Calculated properties

Within r²SCAN+D3(BJ), LuZr3Al8 (P3m1, trigonal) is found to have a volume of 17.6 Å³/atom.
TaW3Mo4 (Pmmm, orthorhombic) (biaxially strained by -1.5% in the (100) plane) was studied in EAM (force field) (remark: without LO-TO splitting), where its highest zone-center phonon frequency equals 271 cm-1.